Calculated properties

## α-cristobalite SiO2(101) with 4.9 NH2 per nm², etch step (*O)2SiF2 + HCl(g) → (*O)SiClF2 + *OH (HCl breaking the Si-O back bond; once the site has reacted with 1 HF), 1.63 nm² cell
transition-state theory on r2SCAN+rVV10 results
remark: this method missed its lab check on barriers; a proton is already shared or passed in the adsorbed state; the surface is metastable, as it has a lower form
log base 10 of the per-second reaction rate constant of the adsorbed species at 25 °C: -14.9
log base 10 of the per-second reaction rate constant of the adsorbed species at 250 °C: -3.2
log base 10 of the per-second reaction rate constant of the adsorbed species at 600 °C: 3.0

## Ge(100)-(2×1), with one SH and one H on each dimer, and every SH on the same side of the row, etch step (*Ge)2(*GeH)Ge(SH) + H2O(g) + H2O(g) → (*Ge)(*GeH)Ge(OH)(SH) + *GeH + H2O(g) (H2O breaking the Ge-Ge back bond, with a second H2O as the proton's relay), at a site where one Ge atom starts bonded to S at 2.26, Ge at 2.45, Ge at 2.46, Ge at 2.50 Å, 1.28 nm² cell
transition-state theory on r2SCAN+rVV10 results
remark: this method missed its lab check on barriers
log10 of the kinetic constant in s⁻¹ for the adsorbed molecule passing over the barrier at 25 °C: -20.9
log10 of the kinetic constant in s⁻¹ for the adsorbed molecule passing over the barrier at 250 °C: -7.1
log10 of the kinetic constant in s⁻¹ for the adsorbed molecule passing over the barrier at 600 °C: 0.2

## Si(001)-(2×1), bare except at the reaction site, reaction SiCl2* → SiCl* + Cl* (decomposition of an adsorbed fragment; the group's Cl moves to a surface Si atom that is bonded to its site) bridging neighbouring atoms of two dimers in one row (Si and Si), in-plane supercell area 2.36 nm²
transition-state theory on HSE06-D3(BJ)//r2SCAN+rVV10 results
remark: r2SCAN+rVV10 missed its lab check on barriers; a state with two lone dangling bonds may have a lower, spin-polarized form
log10 of the rate coefficient for crossing the barrier, in s⁻¹, at 400 °C: 8.2
log10 of the rate coefficient for crossing the barrier, in s⁻¹, at 600 °C: 9.2
log10 of the rate coefficient for crossing the barrier, in s⁻¹, at 800 °C: 9.8
log10 of the rate coefficient for crossing the barrier, in s⁻¹, at 1000 °C: 10.2

## silicon (110) passivated with hydrogen except at the sites involved, reaction CH3* + H* → CH4(g) (recombinative desorption) at two top atoms that face each other across a trough (Si-CH3 and Ge-H), A_cell = 1.25 nm²
transition-state theory on HSE06-D3(BJ)//r2SCAN+rVV10 with a CCSD(T) cluster correction results
remark: r2SCAN+rVV10 missed its lab check on barriers
lg k (k in s⁻¹) from the initial state at 400 °C: -8.9
lg k (k in s⁻¹) from the initial state at 600 °C: -3.9
lg k (k in s⁻¹) from the initial state at 800 °C: -0.7
lg k (k in s⁻¹) from the initial state at 1000 °C: 1.5